First-principles data

With DFT-HSE06, we obtain for ZnCoS2 (space group P-4m2) (on the lattice of ZnCoSe2) a calculated band gap of 3.26 eV.
Calculations on AtIBr2 (space group Cmc21) with MGGAC yield a calculated band gap of 1.21 eV.
Calculations on YNb2Al4 (space group I4/mmm) with DFT-HSE06 yield a calculated band gap of 0.00 eV.
Calculations on Zr6Co4AgAu (space group I4/mmm) (ε_[001] = -0.5%, uniaxial) with DFT-PBEsol yield a calculated band gap of 0.00 eV.
With rSCAN, we obtain for MgCd3Te4 (space group Pm-3m) a calculated band gap of 0.00 eV.
As measured, unstrained BiO2 (monoclinic, C2/c) has an optical gap of 2.0 eV (powder, UV-Vis diffuse reflectance). With GW (G0W0@r2SCAN), we obtain for bismuth tetroxide (space group C2/c) (+2% (001) biaxial strain) a calculated band gap of 2.19 eV.
Calculations on NiCdF6 (space group R-3) (+2% strain along [0001], no Poisson relaxation) with DFT-HSE06 yield a calculated band gap of 3.83 eV.
Calculations on Ta3Al4 (space group Immm) with MS-PBEl yield a calculated band gap of 0.00 eV.
With DFT-r2SCAN, we obtain for MgCuZn2O4 (space group I-42m) (at 2 GPa) a calculated band gap of 0.00 eV.
With DFT-r2SCAN, we obtain for Sc2VAsO8 (space group I-4) a calculated band gap of 2.87 eV.
With DFT-HSE06, we obtain for Sr4Li3AgTe4F4 (space group I-42m) (-3% uniaxial strain along [110], other dimensions held) a calculated band gap of 3.21 eV.
With DFT-r2SCAN, we obtain for Sn3Ge (space group I-42d) (on the lattice of Sn3Pb) a calculated band gap of 0.00 eV.